Calculated properties

baddeleyite-type scandium oxide fluoride | HSE06 | calculated bandgap energy: 6.45 eV